Relaxed structures from a DFT study of these cases:
- an O vacancy with added 2 H near the interface of amorphous La2O3 on amorphous SiO2
- an O vacancy near the interface of amorphous La2O3 on amorphous SiO2

They can include metastable forms and reference structures, such as a clean host or a free molecule. Learned potentials proposed many of the starting structures, and made any amorphous part.

A periodic cell (H2La36O123Si35, charge -2), relaxed in r2SCAN:
196
Lattice="11 0 0 0 11 0 0 0 26.0342" pbc="T T T"
Si 1.378 3.895 0.055
La 4.882 10.452 0.114
O 5.707 8.1 0.244
O 0.949 8.207 0.346
La 1.321 0.875 0.498
O 7.396 10.814 0.555
O 9.965 0.411 0.814
La 8.72 3.007 0.806
O 2.728 3.323 0.825
O 0.121 3.279 0.862
La 10.326 6.45 0.971
O 2.99 10.466 1.106
La 2.826 7.036 1.43
O 6.132 3.254 1.498
O 8.788 4.941 2.225
O 5.369 10.568 2.433
O 9.456 8.222 2.527
La 7.2 8.967 2.507
O 0.904 6.174 2.641
O 8.579 2.007 2.83
La 6.434 5.325 2.772
O 1.256 0.941 2.899
O 4.068 5.647 2.903
La 10.04 0.006 3.297
O 2.953 8.321 3.346
La 6.33 1.542 3.415
La 2.623 3.77 3.366
La 3.089 10.63 3.549
O 6.388 7.439 4.018
O 4.04 2.159 4.053
La 10.992 7.501 4.324
La 9.478 3.812 4.375
O 7.908 10.174 4.392
O 6.866 4.024 4.495
O 0.36 9.789 4.824
O 0.886 3.595 4.903
O 10.021 1.543 5.044
La 3.988 7.097 4.979
O 3.505 4.828 5.56
O 9.879 5.754 5.633
O 6.385 1.453 5.71
La 1.15 1.393 5.909
O 1.753 7.275 6
O 2.923 10.706 6.012
La 7.462 8.473 6.107
La 5.271 3.425 6.177
La 8.445 0.923 6.558
La 1.409 5.057 6.756
O 5.214 8.115 6.837
La 1.04 9.255 7.123
O 9.509 8.221 7.293
O 8.749 3.15 7.452
O 7.301 10.171 7.644
O 10.659 0.288 7.664
O 1.495 2.78 7.742
La 4.713 10.406 7.708
La 8.833 5.717 7.879
O 6.192 4.88 8.038
O 4.948 1.942 8.232
O 10.884 5.228 8.587
O 2.678 9.619 8.605
O 2.869 5.359 8.821
La 4.817 6.764 9.02
La 10.519 2.761 9.157
La 6.984 2.916 9.166
La 9.242 9.729 9.19
La 3.166 2.933 9.37
O 5.048 9.113 9.798
O 8.772 1.313 9.894
O 8.589 4.356 10.076
O 0.18 8.851 10.405
La 1.134 6.021 10.457
O 1.119 3.654 10.717
O 2.56 1.165 10.839
La 2.644 9.719 10.863
O 5.893 6.463 11.164
O 3.047 7.245 11.16
O 8.373 9.963 11.45
O 6.442 2.436 11.513
O 4.074 3.761 11.56
La 6.325 8.805 11.602
La 7.955 5.4 11.953
La 8.446 1.197 12.16
Si 5.326 3.167 12.423
La 1.983 2.529 12.533
La 10.103 8.703 12.501
O 4.77 10.48 12.515
O 10.783 6.3 12.683
La 4.206 6.093 12.794
O 10.901 1.566 12.899
O 1.372 9.563 13.051
O 8.774 3.451 13.221
O 5.93 4.422 13.225
O 1.977 4.95 13.253
O 4.596 2.035 13.41
O 8.148 7.51 13.376
Si 4.832 0.442 13.776
Si 0.631 5.595 13.864
O 5.654 7.737 13.914
O 9.495 10.751 13.975
Si 10.567 0.881 14.338
O 6.324 0.371 14.528
Si 7.106 7.727 14.595
Si 1.247 9.7 14.631
Si 9.427 3.544 14.672
O 10.738 4.507 14.682
H 3.794 0.173 14.785
O 0.953 0.276 15.038
O 1.079 6.687 15.028
H 0.038 8.984 15.112
O 9.926 2.094 15.252
O 2.489 8.896 15.366
O 7.429 9.121 15.394
O 3.659 6.397 15.48
O 8.311 4.122 15.718
O 7.36 6.608 15.761
Si 2.32 7.338 15.795
Si 6.84 10.537 15.832
O 5.698 4.689 16.256
Si 7.276 5.145 16.394
Si 4.319 5.412 16.633
O 7.93 0.373 16.702
O 5.553 10.314 16.819
O 3.153 4.334 16.96
O 2.193 7.326 17.417
O 1.031 2.915 17.747
O 4.579 6.374 17.917
Si 8.37 1.164 18.026
O 7.663 5.185 17.991
O 9.979 1.342 18.132
O 7.648 2.607 18.15
Si 2.428 3.585 18.189
Si 3.455 7.433 18.436
Si 5.279 9.93 18.354
O 4.036 8.921 18.474
O 3.459 2.44 18.666
Si 10.822 2.568 18.768
O 9.825 3.84 18.937
Si 8.201 3.95 18.882
O 6.616 9.225 18.985
O 4.891 0.268 19.188
O 7.931 0.41 19.384
O 2.004 4.614 19.38
Si 3.832 1.325 19.771
O 2.997 6.981 19.895
Si 7.649 9.962 19.998
O 2.498 0.54 20.248
O 0.449 2.19 20.225
O 9.084 9.237 20.236
O 7.667 4.042 20.404
Si 2.584 5.566 20.55
O 4.484 2.145 21.012
Si 1.174 1.006 21.076
O 3.898 4.797 21.079
O 0.113 10.801 21.143
O 0.339 8.201 21.218
Si 10.292 9.428 21.326
O 6.827 10.136 21.371
O 1.555 5.958 21.748
Si 4.455 3.515 21.872
Si 7.509 3.808 21.99
O 2.863 8.158 22.25
Si 1.361 7.505 22.273
O 5.932 3.865 22.373
O 1.699 1.525 22.513
O 8.071 2.355 22.467
O 8.212 4.996 22.802
O 9.576 9.461 22.759
Si 6.32 10.11 22.878
O 4.767 9.715 23.079
O 3.546 3.315 23.191
O 6.405 0.576 23.544
Si 3.878 8.408 23.467
O 7.191 9.04 23.713
Si 2.494 2.178 23.778
O 4.895 7.208 23.804
O 0.843 7.771 23.772
Si 7.596 1.656 23.872
O 9.018 7.145 23.936
Si 8.773 8.72 23.93
Si 8.346 5.696 24.26
O 8.819 0.831 24.552
O 1.392 2.999 24.652
O 0.96 10.349 24.73
O 3.399 1.315 24.791
O 3.053 8.705 24.839
O 7.027 2.731 24.893
O 6.889 5.993 24.939
Si 1.343 8.842 24.97
O 9.234 4.934 25.317
Si 5.534 6.833 25.284
O 9.187 9.299 25.373
La 4.878 3.478 25.73
O 1.392 5.471 25.94
Si 8.836 10.824 25.881
O 4.575 5.763 26.006

A periodic cell (H2La36O123Si35), relaxed in r2SCAN:
196
Lattice="11 0 0 0 11 0 0 0 26.0342" pbc="T T T"
O 4.617 5.785 0.034
Si 1.372 3.899 0.052
La 4.897 10.469 0.066
O 5.755 8.123 0.252
O 0.945 8.193 0.325
La 1.333 0.876 0.475
O 7.419 10.823 0.568
O 9.982 0.422 0.821
La 8.714 2.996 0.762
O 2.736 3.359 0.822
O 0.122 3.295 0.888
La 10.315 6.447 0.887
O 3.007 10.462 1.097
La 2.802 7.017 1.383
O 6.091 3.258 1.523
O 8.76 4.979 2.167
La 7.226 8.978 2.443
O 5.371 10.563 2.428
O 0.884 6.099 2.573
O 9.497 8.29 2.555
O 8.586 2.04 2.833
La 6.425 5.317 2.768
O 1.281 0.928 2.937
O 4.064 5.7 2.929
La 10.027 0.028 3.284
La 2.675 3.793 3.317
La 6.333 1.535 3.419
O 2.699 8.284 3.387
La 3.119 10.611 3.489
O 6.336 7.487 4.006
O 4.02 2.166 4.08
La 9.586 3.888 4.217
La 0.161 7.559 4.211
O 7.877 10.277 4.335
O 6.914 4.046 4.534
O 0.947 3.63 4.864
O 0.3 9.828 4.905
O 10.068 1.63 5.042
La 3.953 7.112 4.965
O 3.515 4.882 5.598
O 9.984 5.761 5.631
O 6.273 1.417 5.757
La 1.197 1.477 5.783
La 7.31 8.534 6.043
O 2.95 10.68 6.015
O 1.756 7.325 6.087
La 5.281 3.462 6.185
La 8.414 0.965 6.469
La 1.369 5.088 6.761
O 5.163 8.157 6.878
La 1.238 9.397 7.087
O 8.661 3.075 7.553
O 7.263 10.279 7.63
O 10.507 0.087 7.729
O 1.439 2.74 7.737
O 8.749 7.887 7.721
La 4.775 10.552 7.707
La 8.737 5.574 7.764
O 6.186 4.926 8.069
O 4.92 1.997 8.295
O 10.847 5.186 8.601
O 2.709 9.879 8.723
O 2.846 5.384 8.863
La 4.756 6.797 9.043
La 9.158 9.742 9.143
La 10.486 2.765 9.188
La 6.941 2.915 9.254
La 3.099 2.959 9.401
O 5.105 9.209 9.874
O 8.765 1.327 10.015
O 8.51 4.473 10.117
La 1.066 6.078 10.446
O 10.807 8.316 10.409
O 1.06 3.633 10.749
O 2.606 1.211 10.946
La 2.888 9.854 10.934
O 6.052 6.556 11.105
O 3.137 7.283 11.106
O 8.341 9.8 11.397
O 6.435 2.404 11.585
O 4.066 3.756 11.621
La 6.268 8.831 11.766
La 7.972 5.286 12.112
La 8.405 1.107 12.231
Si 5.318 3.152 12.479
La 1.908 2.576 12.596
La 10.085 8.645 12.578
O 10.581 6.19 12.685
O 4.813 10.514 12.72
La 4.184 6.079 12.759
O 1.298 9.404 12.925
O 10.976 1.319 13.01
O 8.849 3.322 13.233
O 5.959 4.441 13.211
O 1.908 5.056 13.186
O 8.077 7.512 13.33
O 4.634 2.067 13.532
H 2.678 0.161 13.866
Si 0.54 5.598 13.852
Si 4.979 0.511 13.965
O 5.619 7.652 13.964
O 9.326 10.652 13.991
Si 1.802 10.062 14.289
Si 10.477 0.681 14.425
O 6.549 0.425 14.539
Si 7.088 7.675 14.616
Si 9.462 3.437 14.712
O 10.778 4.417 14.691
O 0.937 6.804 14.933
H 4.196 0.262 15.167
O 2.553 8.894 15.16
O 0.673 10.842 15.183
O 9.936 1.981 15.291
O 3.529 6.345 15.363
O 7.407 9.063 15.404
O 8.295 4.045 15.679
O 7.444 6.531 15.71
Si 2.254 7.383 15.671
Si 6.98 10.535 15.861
O 5.662 4.716 16.155
Si 7.257 5.079 16.36
Si 4.263 5.416 16.536
O 8.124 0.272 16.735
O 3.14 4.309 16.898
O 5.688 10.408 16.852
O 2.161 7.432 17.291
O 1.019 2.939 17.75
O 4.529 6.424 17.774
O 7.611 5.109 17.955
Si 8.443 1.113 18.07
O 7.687 2.545 18.126
O 10.038 1.323 18.226
Si 2.44 3.58 18.157
Si 3.427 7.495 18.32
O 4.046 8.969 18.346
Si 5.311 9.96 18.351
O 3.459 2.417 18.614
Si 10.842 2.596 18.812
O 9.808 3.845 18.947
Si 8.183 3.904 18.872
O 6.604 9.203 19.012
O 4.894 0.269 19.215
O 2.063 4.632 19.337
O 7.934 0.382 19.41
Si 3.821 1.336 19.759
O 2.992 7.029 19.786
Si 7.649 9.931 20.019
O 2.489 0.553 20.246
O 0.491 2.263 20.268
O 9.087 9.217 20.258
O 7.623 4.006 20.386
Si 2.618 5.62 20.488
O 4.444 2.199 20.986
Si 1.175 1.031 21.085
O 3.929 4.874 21.068
O 0.076 10.857 21.139
O 0.395 8.266 21.195
Si 10.308 9.453 21.323
O 6.826 10.114 21.391
O 1.574 5.998 21.678
Si 4.434 3.564 21.854
Si 7.485 3.811 21.979
Si 1.396 7.53 22.236
O 2.917 8.145 22.245
O 5.914 3.861 22.392
O 1.709 1.505 22.535
O 8.064 2.369 22.478
O 8.187 5.017 22.776
O 9.612 9.446 22.773
Si 6.344 10.088 22.9
O 3.512 3.361 23.173
O 4.794 9.704 23.152
Si 3.905 8.381 23.483
O 6.431 0.554 23.571
O 0.871 7.782 23.741
O 7.222 9.016 23.726
Si 2.5 2.197 23.771
O 4.922 7.184 23.833
Si 7.603 1.657 23.873
Si 8.806 8.709 23.939
O 9.055 7.132 23.991
Si 8.356 5.679 24.245
O 8.839 0.856 24.57
O 1.383 2.978 24.672
O 0.992 10.35 24.742
O 3.428 1.356 24.794
O 7.022 2.717 24.91
O 3.067 8.674 24.853
O 6.918 5.977 24.975
Si 1.359 8.833 24.951
O 9.252 4.883 25.276
Si 5.574 6.84 25.311
O 9.21 9.306 25.383
La 4.887 3.499 25.691
O 1.385 5.475 25.903
Si 8.857 10.832 25.88

A periodic cell (H2La36O123Si35, charge +2), relaxed in r2SCAN:
196
Lattice="11 0 0 0 11 0 0 0 26.0342" pbc="T T T"
La 4.929 10.471 0.005
Si 1.42 3.853 0.067
O 4.631 5.781 0.094
O 5.765 8.12 0.276
O 0.947 8.158 0.327
La 1.358 0.816 0.468
O 7.429 10.839 0.555
La 8.738 2.95 0.746
O 9.986 0.436 0.826
O 2.778 3.295 0.834
La 10.419 6.33 0.818
O 0.15 3.338 0.937
O 3.054 10.4 1.107
La 2.855 7.105 1.376
O 6.101 3.264 1.533
O 8.809 4.997 2.159
La 7.27 9.025 2.433
O 5.423 10.609 2.437
O 0.966 6.115 2.566
La 6.471 5.333 2.716
O 9.57 8.492 2.712
O 8.603 2.033 2.854
O 1.301 0.84 2.966
O 4.128 5.775 2.952
La 10.055 0.011 3.288
La 2.732 3.896 3.269
La 6.36 1.586 3.409
O 2.724 8.335 3.428
La 3.212 10.632 3.445
O 6.442 7.499 3.986
O 3.976 2.208 4.148
La 9.649 3.936 4.172
La 0.232 7.596 4.198
O 7.905 10.338 4.393
O 6.916 3.994 4.502
O 1.002 3.729 4.806
O 10.154 1.688 5.03
La 4.069 7.173 4.954
O 0.297 9.828 5.118
O 3.58 4.985 5.644
O 10.007 5.824 5.623
La 1.311 1.557 5.662
O 6.209 1.32 5.832
La 7.521 8.504 6.008
O 3.007 10.724 6.118
La 5.303 3.514 6.162
O 1.827 7.423 6.153
La 8.475 1.013 6.395
La 1.406 5.147 6.737
O 5.39 8.174 6.803
La 1.356 9.452 7.09
La 5.038 10.769 7.412
O 1.547 2.793 7.64
O 8.699 3.088 7.578
O 7.402 10.331 7.624
O 10.636 0.26 7.829
La 8.806 5.623 7.793
O 8.908 7.947 7.83
O 6.15 4.966 8.037
O 4.993 2.025 8.28
O 10.892 5.196 8.597
O 3.402 9.216 8.807
O 2.875 5.397 8.874
La 4.739 6.779 8.894
La 10.591 2.647 9.081
La 9.264 9.874 9.172
La 6.999 2.984 9.261
La 3.144 2.941 9.351
O 4.63 9.395 9.62
O 8.821 1.378 10.059
O 8.424 4.644 10.117
La 1.135 5.993 10.463
O 0.161 8.837 10.5
O 1.097 3.643 10.672
O 2.409 1.135 10.777
O 5.983 6.73 11.043
La 2.455 9.785 11.068
O 3.069 7.343 11.201
O 8.232 9.812 11.384
O 4.041 3.758 11.528
O 6.405 2.384 11.555
La 6.142 8.883 11.752
La 7.926 5.368 12.13
La 8.404 1.171 12.253
Si 5.275 3.153 12.414
La 1.902 2.582 12.523
La 10.044 8.746 12.62
O 4.548 10.495 12.582
O 10.593 6.31 12.676
La 4.138 6.111 12.787
O 10.913 1.512 12.947
O 1.876 5.065 13.05
O 5.896 4.455 13.141
O 1.285 9.552 13.142
O 8.743 3.393 13.221
O 8.007 7.603 13.296
O 4.519 2.064 13.419
Si 4.722 0.475 13.845
Si 0.546 5.614 13.8
O 5.57 7.779 13.893
O 9.488 10.713 13.978
Si 10.561 0.845 14.393
O 6.25 0.333 14.494
O 10.772 4.413 14.573
Si 7.027 7.756 14.599
Si 9.42 3.506 14.678
Si 1.206 9.659 14.744
H 3.709 0.256 14.884
O 1.023 6.67 14.966
O 0.911 0.232 15.129
H 10.989 8.942 15.203
O 9.877 2.054 15.262
O 3.595 6.303 15.419
O 2.467 8.828 15.378
O 7.369 9.136 15.382
O 8.321 4.16 15.673
O 7.326 6.581 15.67
Si 2.278 7.26 15.789
Si 6.776 10.551 15.856
O 5.683 4.665 16.186
Si 7.248 5.136 16.379
Si 4.287 5.343 16.605
O 7.879 0.4 16.676
O 5.495 10.32 16.823
O 3.14 4.253 16.934
O 2.157 7.228 17.399
O 0.989 2.894 17.741
O 4.558 6.335 17.855
Si 8.322 1.159 18.036
O 7.634 5.178 17.962
O 9.93 1.336 18.133
O 7.603 2.606 18.151
Si 2.403 3.531 18.185
Si 3.434 7.38 18.412
O 3.994 8.874 18.413
Si 5.232 9.895 18.362
O 3.423 2.381 18.668
Si 10.783 2.557 18.777
O 9.783 3.831 18.94
Si 8.163 3.948 18.883
O 6.581 9.186 18.963
O 4.844 0.211 19.22
O 7.875 0.372 19.367
O 2.006 4.585 19.358
Si 3.787 1.279 19.789
O 3.01 6.939 19.882
Si 7.623 9.914 19.981
O 0.421 2.184 20.23
O 9.066 9.21 20.232
O 2.451 0.502 20.268
O 7.61 4.057 20.4
Si 2.573 5.53 20.538
O 4.438 2.104 21.032
Si 1.129 0.992 21.082
O 3.872 4.76 21.102
O 0.377 8.217 21.194
O 0.046 10.809 21.169
Si 10.282 9.403 21.311
O 6.805 10.061 21.367
O 1.539 5.94 21.727
Si 4.425 3.476 21.882
Si 7.47 3.816 21.983
Si 1.377 7.487 22.241
O 2.902 8.1 22.268
O 5.9 3.818 22.41
O 1.667 1.5 22.528
O 8.068 2.378 22.477
O 8.148 5.027 22.799
O 9.59 9.37 22.764
Si 6.349 10.045 22.882
O 3.531 3.281 23.229
O 4.799 9.666 23.173
Si 3.903 8.341 23.491
O 6.458 0.513 23.555
O 0.849 7.752 23.749
O 7.215 8.975 23.732
Si 2.485 2.126 23.778
Si 7.612 1.638 23.856
O 4.923 7.15 23.868
Si 8.798 8.675 23.958
O 9.055 7.101 24.097
Si 8.344 5.645 24.275
O 8.863 0.864 24.563
O 1.385 2.905 24.714
O 3.4 1.258 24.798
O 0.983 10.319 24.764
O 7.016 2.671 24.92
O 3.06 8.642 24.863
Si 1.352 8.797 24.943
O 6.915 5.927 25.037
O 9.257 4.814 25.272
Si 5.582 6.826 25.342
O 9.212 9.309 25.388
La 4.91 3.511 25.652
O 1.468 5.431 25.899
Si 8.871 10.836 25.866

A periodic cell (H2La36O123Si35), relaxed in r2SCAN:
196
Lattice="11 0 0 0 11 0 0 0 26.0342" pbc="T T T"
O 4.578 5.78 0.013
Si 1.363 3.888 0.052
La 4.874 10.457 0.067
O 5.733 8.111 0.252
O 0.938 8.191 0.327
La 1.319 0.863 0.481
O 7.398 10.829 0.567
O 9.964 0.419 0.822
La 8.702 2.99 0.761
O 2.727 3.348 0.823
O 0.112 3.283 0.886
La 10.31 6.444 0.886
O 2.988 10.438 1.104
La 2.795 7.021 1.383
O 6.095 3.266 1.523
O 8.759 4.981 2.167
La 7.221 8.979 2.44
O 5.358 10.561 2.428
O 0.882 6.096 2.572
O 9.492 8.293 2.554
O 8.581 2.044 2.832
La 6.43 5.322 2.772
O 1.276 0.93 2.939
O 4.068 5.705 2.924
La 10.019 0.032 3.287
La 2.673 3.798 3.317
La 6.328 1.531 3.411
O 2.693 8.283 3.39
La 3.109 10.612 3.496
O 6.343 7.492 4.008
O 4.031 2.18 4.071
La 9.589 3.897 4.207
La 0.166 7.569 4.205
O 7.871 10.281 4.33
O 6.928 4.058 4.541
O 0.946 3.633 4.863
O 0.296 9.833 4.904
O 10.06 1.639 5.038
La 3.962 7.118 4.961
O 3.518 4.888 5.592
O 9.985 5.775 5.626
O 6.273 1.425 5.745
La 1.182 1.479 5.795
La 7.331 8.549 6.043
O 2.944 10.695 6.011
O 1.763 7.333 6.08
La 5.287 3.47 6.175
La 8.409 0.997 6.472
La 1.369 5.101 6.75
O 5.182 8.17 6.864
La 1.239 9.396 7.09
O 8.667 3.098 7.565
O 7.281 10.297 7.626
O 10.517 0.115 7.717
O 1.429 2.763 7.734
O 8.778 7.913 7.735
La 4.78 10.556 7.704
La 8.745 5.596 7.755
O 6.2 4.948 8.067
O 4.942 2.013 8.282
O 10.851 5.219 8.599
O 2.73 9.863 8.698
O 2.856 5.413 8.841
La 4.773 6.818 9.032
La 9.179 9.787 9.138
La 10.496 2.805 9.208
La 6.944 2.947 9.258
La 3.11 2.973 9.374
O 5.129 9.194 9.838
O 8.774 1.35 10.018
O 8.524 4.499 10.131
La 1.113 6.103 10.428
O 10.928 8.446 10.407
O 1.098 3.684 10.726
O 2.586 1.229 10.909
La 2.821 9.845 10.929
O 6.075 6.583 11.113
O 3.158 7.302 11.105
O 8.357 9.83 11.408
O 6.447 2.406 11.586
O 4.102 3.789 11.554
La 6.262 8.871 11.735
La 7.966 5.325 12.115
La 8.432 1.142 12.228
Si 5.319 3.17 12.449
La 1.947 2.607 12.568
La 10.124 8.694 12.558
O 4.702 10.527 12.596
O 10.673 6.265 12.686
La 4.215 6.113 12.765
O 10.911 1.536 12.898
O 1.394 9.555 12.989
O 1.974 5.065 13.14
O 5.945 4.447 13.211
O 8.766 3.368 13.262
O 8.118 7.536 13.341
O 4.571 2.084 13.464
Si 0.611 5.595 13.826
Si 4.812 0.498 13.861
O 5.645 7.708 13.942
O 9.535 10.709 13.97
Si 10.61 0.842 14.341
O 6.333 0.382 14.534
O 10.825 4.394 14.596
Si 7.11 7.723 14.607
Si 1.304 9.669 14.582
Si 9.473 3.484 14.696
H 3.8 0.235 14.891
O 1.008 0.237 15.005
O 1.044 6.663 15.008
H 0.086 8.957 15.047
O 9.963 2.036 15.271
O 2.534 8.826 15.279
O 3.638 6.316 15.427
O 7.424 9.13 15.372
O 8.387 4.138 15.721
O 7.421 6.59 15.731
Si 2.322 7.283 15.76
Si 6.848 10.543 15.853
O 5.738 4.686 16.214
Si 7.314 5.135 16.396
Si 4.337 5.37 16.604
O 7.953 0.368 16.701
O 5.559 10.322 16.823
O 3.192 4.276 16.945
O 2.202 7.302 17.375
O 1.031 2.906 17.735
O 4.589 6.364 17.86
Si 8.379 1.155 18.04
O 7.678 5.177 17.988
O 9.986 1.331 18.149
O 7.66 2.602 18.142
Si 2.439 3.555 18.181
Si 3.465 7.413 18.401
O 4.036 8.903 18.431
Si 5.277 9.916 18.358
O 3.45 2.401 18.673
Si 10.833 2.562 18.776
O 9.831 3.831 18.948
Si 8.209 3.941 18.888
O 6.617 9.207 18.976
O 4.886 0.241 19.206
O 2.022 4.607 19.35
O 7.918 0.398 19.385
Si 3.822 1.295 19.787
O 3.019 6.963 19.864
Si 7.646 9.944 19.996
O 0.474 2.191 20.227
O 9.082 9.227 20.239
O 2.493 0.505 20.267
O 7.652 4.036 20.401
Si 2.589 5.556 20.528
O 4.466 2.124 21.027
Si 1.17 0.995 21.084
O 3.888 4.78 21.083
O 0.359 8.215 21.2
O 0.085 10.812 21.159
Si 10.292 9.422 21.323
O 6.818 10.109 21.368
O 1.553 5.957 21.717
Si 4.442 3.5 21.876
Si 7.492 3.813 21.985
Si 1.371 7.5 22.249
O 2.884 8.133 22.246
O 5.919 3.848 22.384
O 1.697 1.508 22.525
O 8.07 2.369 22.478
O 8.181 5.018 22.791
O 9.584 9.422 22.765
Si 6.326 10.088 22.877
O 4.774 9.701 23.115
O 3.539 3.306 23.209
O 6.418 0.555 23.546
Si 3.886 8.383 23.469
O 7.196 9.018 23.717
Si 2.488 2.164 23.782
O 4.907 7.19 23.824
O 0.848 7.769 23.751
Si 7.591 1.652 23.866
Si 8.777 8.706 23.942
O 9.026 7.13 24.018
Si 8.334 5.674 24.261
O 8.823 0.85 24.566
O 1.377 2.963 24.674
O 0.965 10.345 24.74
O 3.395 1.307 24.81
O 3.053 8.682 24.842
O 7.004 2.709 24.903
Si 1.343 8.83 24.95
O 6.888 5.959 24.979
O 9.233 4.88 25.29
Si 5.546 6.833 25.304
O 9.184 9.307 25.383
La 4.877 3.497 25.7
O 1.373 5.464 25.903
Si 8.837 10.832 25.88

A periodic cell (H2La36O123Si35), relaxed in r2SCAN:
196
Lattice="11 0 0 0 11 0 0 0 26.0342" pbc="T T T"
O 4.579 5.778 0.009
Si 1.366 3.886 0.051
La 4.877 10.455 0.066
O 5.736 8.108 0.251
O 0.942 8.19 0.324
La 1.323 0.861 0.48
O 7.402 10.826 0.566
O 9.967 0.419 0.819
La 8.706 2.989 0.759
O 2.731 3.346 0.822
O 0.116 3.281 0.885
La 10.313 6.442 0.885
O 2.99 10.434 1.102
La 2.799 7.02 1.382
O 6.099 3.265 1.521
O 8.762 4.98 2.166
La 7.225 8.977 2.439
O 5.361 10.559 2.425
O 0.885 6.095 2.57
O 9.495 8.291 2.552
O 8.584 2.042 2.831
La 6.434 5.321 2.772
O 1.28 0.927 2.937
O 4.072 5.705 2.921
La 10.023 0.031 3.285
La 2.677 3.797 3.315
La 6.332 1.53 3.409
O 2.695 8.282 3.389
La 3.113 10.609 3.494
O 6.347 7.491 4.007
O 4.035 2.179 4.071
La 9.594 3.896 4.206
La 0.17 7.567 4.203
O 7.874 10.28 4.327
O 6.932 4.057 4.54
O 0.95 3.632 4.861
O 0.298 9.831 4.904
O 10.064 1.638 5.036
La 3.965 7.117 4.96
O 3.522 4.887 5.59
O 9.989 5.773 5.624
O 6.276 1.423 5.743
La 1.187 1.478 5.793
La 7.334 8.548 6.042
O 2.947 10.692 6.008
O 1.766 7.332 6.079
La 5.29 3.468 6.173
La 8.413 0.995 6.47
La 1.373 5.099 6.749
O 5.185 8.169 6.863
La 1.242 9.395 7.089
O 8.671 3.096 7.564
O 7.285 10.295 7.624
O 10.52 0.114 7.716
O 1.434 2.761 7.732
O 8.781 7.911 7.734
La 4.783 10.554 7.702
La 8.748 5.594 7.753
O 6.203 4.947 8.065
O 4.946 2.011 8.28
O 10.855 5.217 8.597
O 2.733 9.867 8.696
O 2.86 5.41 8.839
La 4.777 6.815 9.03
La 9.182 9.786 9.136
La 10.5 2.802 9.205
La 6.948 2.946 9.257
La 3.114 2.971 9.373
O 5.132 9.191 9.835
O 8.778 1.349 10.017
O 8.527 4.497 10.129
La 1.117 6.099 10.427
O 10.932 8.444 10.405
O 1.102 3.681 10.724
O 2.591 1.227 10.909
La 2.825 9.843 10.927
O 6.078 6.58 11.111
O 3.162 7.3 11.103
O 8.361 9.828 11.405
O 6.45 2.404 11.584
O 4.106 3.788 11.553
La 6.266 8.868 11.733
La 7.971 5.323 12.114
La 8.435 1.14 12.226
Si 5.323 3.168 12.447
La 1.951 2.604 12.567
La 10.129 8.693 12.555
O 4.708 10.525 12.593
O 10.675 6.262 12.684
La 4.218 6.11 12.763
O 10.914 1.534 12.895
O 1.399 9.553 12.987
O 1.975 5.061 13.139
O 5.949 4.446 13.209
O 8.771 3.366 13.259
O 8.122 7.537 13.337
O 4.576 2.082 13.463
Si 0.613 5.593 13.824
Si 4.816 0.495 13.858
O 5.649 7.705 13.941
O 9.539 10.707 13.968
Si 10.613 0.84 14.338
O 6.336 0.378 14.533
O 10.823 4.397 14.598
Si 7.114 7.72 14.605
Si 1.308 9.668 14.58
Si 9.476 3.481 14.694
H 3.801 0.231 14.886
O 1.012 0.235 15.003
O 1.047 6.663 15.004
H 0.091 8.955 15.045
O 9.968 2.034 15.269
O 2.538 8.825 15.277
O 3.64 6.314 15.424
O 7.427 9.126 15.373
O 8.385 4.128 15.718
O 7.43 6.584 15.724
Si 2.324 7.282 15.757
Si 6.851 10.54 15.852
O 5.74 4.686 16.212
Si 7.317 5.132 16.392
Si 4.339 5.369 16.602
O 7.957 0.367 16.697
O 5.563 10.321 16.824
O 3.195 4.274 16.943
O 2.204 7.301 17.372
O 1.035 2.903 17.734
O 4.591 6.363 17.858
Si 8.382 1.153 18.037
O 7.682 5.175 17.985
O 9.989 1.329 18.147
O 7.663 2.6 18.14
Si 2.443 3.552 18.179
Si 3.466 7.411 18.399
O 4.037 8.902 18.429
Si 5.28 9.914 18.358
O 3.455 2.397 18.669
Si 10.836 2.56 18.774
O 9.835 3.829 18.945
Si 8.213 3.939 18.886
O 6.617 9.203 18.977
O 4.889 0.238 19.207
O 2.026 4.603 19.349
O 7.92 0.394 19.379
Si 3.824 1.293 19.785
O 3.019 6.96 19.861
Si 7.649 9.941 19.994
O 0.475 2.189 20.226
O 9.086 9.225 20.235
O 2.494 0.504 20.264
O 7.657 4.036 20.398
Si 2.591 5.553 20.527
O 4.467 2.123 21.025
Si 1.172 0.993 21.082
O 3.891 4.78 21.083
O 0.362 8.212 21.198
O 0.088 10.81 21.158
Si 10.295 9.42 21.32
O 6.826 10.11 21.369
O 1.555 5.955 21.715
Si 4.444 3.499 21.875
Si 7.496 3.811 21.983
Si 1.373 7.497 22.247
O 2.886 8.13 22.243
O 5.922 3.846 22.381
O 1.701 1.506 22.523
O 8.072 2.367 22.476
O 8.184 5.016 22.79
O 9.585 9.419 22.762
Si 6.329 10.088 22.875
O 4.777 9.7 23.107
O 3.543 3.304 23.208
O 6.418 0.555 23.545
Si 3.89 8.382 23.465
O 0.851 7.768 23.749
O 7.198 9.02 23.719
Si 2.491 2.161 23.781
O 4.912 7.191 23.821
Si 7.593 1.651 23.864
Si 8.779 8.705 23.941
O 9.026 7.129 24.015
Si 8.336 5.673 24.26
O 8.825 0.848 24.563
O 1.381 2.961 24.672
O 0.968 10.343 24.738
O 3.398 1.304 24.809
O 3.056 8.682 24.838
O 7.008 2.708 24.901
Si 1.346 8.829 24.947
O 6.889 5.956 24.977
O 9.236 4.88 25.289
Si 5.548 6.831 25.301
O 9.189 9.305 25.381
La 4.88 3.496 25.699
O 1.376 5.462 25.901
Si 8.84 10.831 25.878
